First-principles data

## H/Si(100)-(2×1) (1 H per dimer atom) vs a-SiO2 (OH density 4.1 nm⁻²), initial uptake of Si3H8 with no inhibitor, at 10 Pa precursor
transition-state theory on ωB97M-V//r2SCAN+rVV10 (no better than guessing on published processes) results
remark: r2SCAN+rVV10 missed its lab check on sticking probabilities; first steps on ideal surfaces, not a film's selectivity; one patch of a glass that a learned potential made; the slab has a lower form; this approach missed its lab check on selectivity
log10(uptake rate on H-terminated Si / uptake rate on SiO2) at 400 °C: -6.1
log10(uptake rate on H-terminated Si / uptake rate on SiO2) at 500 °C: -5.2
log10(uptake rate on H-terminated Si / uptake rate on SiO2) at 600 °C: -4.5